DFT results

Compound	Space group	Case	Theory	Remark	Result
Ge3Si2C	P3m1	-	DFT-LDA	doubtful: it includes the strain energy of another functional's geometry	formation energy 0.41 eV per atom
MgYCo2Cu2	Imm2	-	SevenNet-l3i5 (machine-learned potential)	-	elastic Debye temperature 351.7 K
Ba2RhAgN	P4/mmm	substitutional oxygen impurity at the nitrogen site (O_N), 1 in 6	HSE	-	substitution energy -2.53 eV
ScSbO4	P21/c	neutral Sb vacancy, 24-atom cell	HSE	-	mean outward shift of the defect site's first shell of neighbours 0.101 Å; largest shift of a host atom 0.454 Å
MgCu3Zn2	P63/mmc	(10-10) surface, 3.6 Å film	HSE03	doubtful	work function 4.02 eV
WPt5Zn4	P4/mmm	-	PET-OMAD-S (machine-learned potential)	-	formation energy -0.49 eV per atom
NbW4Mo5	P4/mmm	-	GGA-PBEsol	-	density of states within about 0.2 eV of the Fermi level 0.584 states/eV per atom; shear modulus (Hill average) 137.0 GPa; Young's modulus (Hill average) 354.6 GPa; elastic constant C11 519.4 GPa; elastic constant C12 170.7 GPa; elastic constant C13 174.5 GPa
LiH2N	C2/c	sheet, 3 layers	DFT-LDA	-	mean electron effective mass 0.55 electron masses
Hg2ZnTe3	I-4m2	(100) facet, 4.5 Å film	GGA-PBEsol	-	electron affinity 3.61 eV
Pd5NiGeSi2	Amm2	(010) facet, 22.5 Å film	GGA-PBEsol	-	work function 4.77 eV
GaN	P42/mnm	neutral N vacancy, 32-atom cell, Ga-rich	MACE-MPA-0 (machine-learned potential)	-	formation energy 2.36 eV
Cu4Zn5	I4/mmm	-	OFR2	doubtful: it includes the strain energy of another functional's geometry	formation energy -0.07 eV per atom
HfVO4	P2/c	(010) facet, 10.2 Å film	r2SCAN+D3(BJ)-ATM	-	electron affinity 5.32 eV
C15 ZrCr2	-	neutral missing chromium atom (V_Cr), 24-atom cell	r²SCAN	-	mean outward shift of the defect site's first shell of neighbours 0.009 Å; largest shift of a host atom 0.082 Å
ScPd6Pb2	P-62m	-	GGA-PBEsol	-	bulk modulus 132 GPa
FeGa3	P42/mnm	Pb substituting for Ga (2-fold site), 4.17% Pb	GGA-PBEsol	doubtful: the moment doesn't fit the electron count, so bands are partly filled on this k-mesh	net spin moment of the cell 0.707 μB; largest spin moment on one atom 0.095 μB